DFT results

Compound, Space group, Case, Functional, Result
Ba2BiSbO6, R-3, -, GGA-PBEsol, frequency of the lowest Γ-point optical mode (negative values denote imaginary frequencies) 19.98 1/cm; mean high-frequency relative permittivity 5.517; orientationally averaged refractive index in the long-wavelength limit 2.349; birefringence Δn (ne − no) -0.054
ordered Ga0.4Al0.6P0.4Sb0.6, R3m, at a pressure of 3 GPa, HSE06, frequency of the lowest Γ-point optical mode (negative values denote imaginary frequencies) 37.81 1/cm